Calculated properties

| Formula | System | Functional | Remark | Isotropic ¹⁷⁷Hf hyperfine coupling a [MHz] | Axial ¹⁷⁷Hf hyperfine coupling b (A∥ = a + 2b) [MHz] |
|---|---|---|---|---|---|
| baddeleyite-type HfO2 | sulfur dopant on an oxygen site next to a niobium dopant on a hafnium site, charge -1, spin 1, on the O site with 3 Hf at a mean 2.08 Å, about C1 symmetry, nucleus: Hf with 7 O at 2.05 to 2.26 Å, 3.31 Å from the atom with the most spin | DD-PBE0 on HSE06 geometries | hardly checked against measurements for such a metal; the isotropic part lacks core polarization | 4.94 | -0.11 |